Computed values

rutile germanium dioxide, substitutional Al on the Ge site neighboring substitutional As on the Ge site (Al_{Ge}–As_{Ge})
functional: DFT-r2SCAN
binding energy (positive if they attract) (Al_Ge(-1) + As_Ge(+1) → Al_Ge–As_Ge(0)): 0.45 eV